{"formula": "normal Si–O bond near the SiO₂/GaN interface on the (11̄00) face", "case": "1.3 Å into the amorphous SiO2 from interface 1, total charge 0, reaction: among the atoms of Si-O + a free H atom, a step that forms O-H", "xc": "RPBE", "remark": "one path at one site in one model; a more direct path may be much lower; not checked against measurements", "ETS vs. neutral site + free H atom [eV]": 0.98}
{"formula": "near-interface O vacancy in GeO₂/Ge(001)", "case": "5.1 Å into the amorphous GeO2 from interface 2, total charge 0, reaction: Ge-Ge + a free H atom → Ge• + H-Ge, or a bridge of H", "xc": "LC-ωPBE", "remark": "one path at one site in one model; not checked against measurements", "ETS vs. neutral site + free H atom [eV]": 0.05, "final-state energy relative to the neutral site and a free H atom [eV]": -2.32}
{"formula": "O vacancy near the SiO₂/Al₀.₂₅Ga₀.₇₅N interface, polar faces of Al₀.₂₅Ga₀.₇₅N", "case": "5.9 Å into the amorphous SiO2 from interface 1, the metal face, (0001), of Al0.25Ga0.75N against SiO2, total charge 0, reaction: among the atoms of Si-Si + a free H atom, a step that forms Si-H", "xc": "r2SCAN+rVV10", "remark": "one path at one site in one model; a more direct path may be much lower; a doubtful saddle; no saddle lies above both ends; not checked against measurements", "ETS vs. neutral site + free H atom [eV]": -0.13}